First-principles data

Task: estimate the r2SCAN+rVV10 result for Au₃Bi₅Sb (P31m).
Answer: formation energy 0.01 eV atom⁻¹

Q: What does r2SCAN give for FeCoGa2 (Fm-3m) (no spin)?
A: The formation energy is 0.00 eV atom⁻¹.